DFT results

At the LAK on r2SCAN geometries level, a Ga atom (bonded to 4 O; 3.05 Å from the defect) at an O vacancy (charge +2; the missing O was bonded to 2 In and 2 Zn; nearest metals Zn at 1.6 Å, Zn at 1.9 Å, In at 2.5 Å, In at 2.6 Å and Ga at 3.0 Å) in non-crystalline InGaZnO4 formed by cooling at 270 kelvin per picosecond (remark: such values missed their lab check; a learned potential made the glass; includes a lasting rearrangement of the glass) shows a quadrupole coupling C_Q of ⁷¹Ga of 12.6 MHz.
At the HSE06 on r2SCAN geometries level, a Ga atom (bonded to 5 O; 2.66 Å from the defect) at interstitial H (charge +1; as a hydroxyl; nearest metals Zn at 2.4 Å, In at 2.4 Å, Zn at 2.6 Å, Ga at 2.7 Å and Zn at 2.9 Å) in amorphous 2:2:1 indium-gallium-zinc oxide (remark: such values missed their lab check; a learned potential made the glass) shows a quadrupole coupling C_Q of ⁷¹Ga of 18.1 MHz.